Calculated properties

## Zr4AuInN2 (P-6m2, #187)
r²SCAN results
ρ(300 K): 40.8 uOhm cm

## Ca3ZnAl3Ge2 (P-62m, #189)
GGA-PBEsol results
ρ(300 K): 42.9 uOhm cm